Simulation summary

zirconium nickel sulfide (Zr6NiS2) [No. 189] was studied in r²SCAN, where its mean Bader charge (Zr) equals 0.87 e, its mean Bader charge (Ni) equals -1.88 e and its mean Bader charge (S) equals -1.68 e.

Within r²SCAN, La2Pt2Ge [Immm] is found to have a mean interband ε2 from 800 to 2500 nm of 30.